Task: estimate the HISS result for Cl on O's site in amorphous InGaZnO4 of low density (5.53 g/cm³) (mean over sites) (remark: a learned potential made the glass; not checked against measurements; some of its traps are shallow in r2SCAN, and may ionise in a larger cell).
Answer: transition level (1+/1−) below E$_c$ -0.13 eV